Within r²SCAN+rVV10//rev-vdW-DF2, HI* → H* + I* on F-precovered Rh(111) (11.9 F/nm²) (1.01 nm² surface supercell) (remark: the same calculation in rev-vdW-DF2 missed its lab check on clean surfaces' barriers; any barrier to entering the layer is left out; no saddle, as the path falls straight to the products; the slab's lower magnetic state isn't used) is found to have a maximum energy along the proposed reaction path, relative to the gas-phase reactant of -0.60 eV. Within RPBE//rev-vdW-DF2, the reaction Ru(PhEt)(chd)* → Ru(PhEt)* + chd* on Ru(10-15) precovered with 11.8 H per nm² (1.69 nm² cell, PhEt: ethylbenzene, chd: 1,3-cyclohexadiene) (remark: the barrier may be far too high, as the top wasn't joined to the reactant; any barrier to entering the layer is left out; no saddle, as the path falls straight to the products) is found to have a maximum energy along the proposed reaction path, relative to the gas-phase reactant of 0.31 eV.